Computed values

Task: estimate the HLE16 result for CsCdP in P-6m2.
Answer: electron band mass 0.12 m_e

Q: What does DFT (r2SCAN) give for CdZn<sub>2</sub>HgSSe<sub>3</sub> in Cm?
A: The electron band mass is 0.09 m_e.

Task: estimate the DFT (PBEsol) result for ScLi<sub>2</sub>O<sub>6</sub>Cl in R-3.
Answer: electron band mass 1.23 m_e

Task: estimate the DFT (r2SCAN) result for SrBaNBr in R3m.
Answer: electron band mass 0.67 m_e